First-principles data

Fe3CrV2(PO4)6 (P1) was studied in r²SCAN+U, where its density equals 3.48 g/cm3.